First-principles data

Formula, Space group, System, Functional, Remark, Result, lab value
Ni9Pt, P-6m2, spins ferromagnetic, PBEsol, -, lattice constant a 2.522 Å; lattice constant c 20.14 Å; density 10.83 g/cm³; mean distance to the nearest neighbour 2.449 Å, -
MoPd3, P63/mmc, -, PBEsol, -, density of states within about 0.2 eV of the Fermi level 0.895 states/eV per atom; shear modulus (Hill average) 94.38 GPa; Young's modulus (Hill average) 250.1 GPa; elastic constant C11 386.3 GPa; elastic constant C12 185.0 GPa; elastic constant C13 146.0 GPa, -
Sr2OTe, P4/nmm, at 6 GPa, evGW0@r²SCAN, -, onset of strong absorption (10 per μm) 4.320 eV; reflectance at 589 nm 14.45 %; refractive index at 589 nm 2.226; extinction coefficient at 589 nm 0.000; refractive index at 193 nm 2.471; extinction coefficient at 193 nm 1.299, -
Pb2Sr, P2_1/m, -, PBEsol, -, volume 34.0 Å³/atom, -
IrRu3Si5W, P4mm, -, vdW-DF-cx, -, density of states within about 0.2 eV of the Fermi level 0.444 states/eV per atom, -
MnNi2PtW2, P4mm, -0.8% biaxial strain in the (100) plane, PBEsol, -, "density of states within about 0.4 eV of the Fermi level 0.910 states/eV per atom; largest spin moment on one atom 2.616 μB; energy relative to the unstrained cell 2.589 meV/atom; mean in-plane stress, positive in tension -3.957 GPa", -
MnIrCoSn, F-43m, -, MACE-MPA-0 (machine-learned potential), -, volume 14.8 Å³/atom, -
In2Ir3Sr, P6/mmm, -, HSE06, -, density of states within about 0.2 eV of the Fermi level 0.470 states/eV per atom, -
CrV2MoN4, P-3m1, P-3m1 order with 18% unlike pairs, v2-sregTM, -, density of states within about 0.4 eV of the Fermi level 0.377 states/eV per atom, -
Cd3Mg3S2Te4, Pm, -, PET-OMat-S+D3(BJ) (machine-learned potential), -, lowest optical phonon at the zone centre (negative if imaginary) 22.21 cm⁻¹, -
As3Cs2Mg2P3Zn6, C2, C2 order with 67% unlike pairs, r2SCAN, -, volume 23.2 Å³/atom, -
Ca2PtRhSi2, P2_1/m, +1.5% biaxial strain in the (001) plane, r2SCAN, -, longest distance from Pt to its first shell of neighbours 3.200 Å; strain normal to the (001) plane -0.992 %, -
ScCoC, P42/mmc, no spin, r²SCAN-L, -, density of states within about 0.4 eV of the Fermi level 0.646 states/eV per atom, -
MoW6, C2/m, -, GFN1-xTB (tight binding), -, volume 17.3 Å³/atom, -
La2O6ScY, P-6m2, -, r2SCAN, -, hole mass (harmonic mean over directions) 1.592 m_e, -
B6LaY2, R-3m, +2% biaxial strain in the (0001) plane, r2SCAN, -, "density of states within about 0.2 eV of the Fermi level 0.410 states/eV per atom; mean in-plane stress, positive in tension 2.379 GPa", -
γ-Ca2O4Si, -, -, r²SCAN+rVV10, doubtful: it includes the strain energy of another functional's geometry, formation energy -3.40 eV/atom, "formation enthalpy = -539 kcal/mol, or -3.339 eV/atom (γ, single crystal, 298 K)"
FeZnPb2O6, R3, -1.5% uniaxial strain along [0001], r2SCAN, -, net magnetic moment 0.41 μB/atom, -
SrS, Pm-3m, -, v2-sregTM, -, hole mass (harmonic mean over directions) 0.456 m_e, -
MoRh8Ta, Cmmm, -, LDA, -, calculated band gap 0.00 eV, -
Fe3NiO6, Cmmm, -4.5% uniaxial strain along [001], PBEsol+SOC, -, net magnetic moment 0.40 μB/atom, -
AuTa5, C2/m, -, PBEsol, -, volume 17.5 Å³/atom, -
HfSSe, P6_3mc, -, SCAN+rVV10, -, mean electron effective mass 0.56 m_e, -
HgMg3S6Zn2, P1, P1 order with 47% unlike pairs, WC, doubtful: it includes the strain energy of another functional's geometry, energy relative to the Cm order with 33% unlike pairs -1.561 meV/atom, -
Cu3SbTe4, C2/m, -, r²SCAN-L, -, calculated band gap 0.00 eV, -
Al4As4TeZn, R3m, -, r2SCAN, -, volume 23.9 Å³/atom, -
Ga8S3Se4Te, P3m1, "-2.4% biaxial strain in the (0001) plane, other dimensions held", r²SCAN+D3(BJ), -, calculated smallest direct gap 0.696 eV, -
Ba9Te2SeC9, P-62m, -, PBEsol, -, volume 27.0 Å³/atom, -
Lu3AlTe6, R-3, -, MACE-MPA-0 (machine-learned potential), without LO-TO splitting, highest zone-center phonon frequency 181 cm-1, -
ilmenite-type MgSnO3, R-3, -, PBEsol, -, volume 11.3 Å³/atom, -
chalcopyrite MgP2Si, -, -, LAK, -, mean electron effective mass 0.37 m_e, -
wurtzite HgTe, -, -, PBEsol, -, bulk modulus 42 GPa, "HgTe (zincblende, F-43m): bulk modulus = 42.3 GPa"